Calculated properties

Crystal	Symmetry	Functional	Electron mass (at 8° from [101]) [m_e]	Electron mass (at 9° from the normal to the ac plane) [m_e]
C₁₁H₁₇NO₃	P1, #1	r2SCAN+rVV10	3.1	14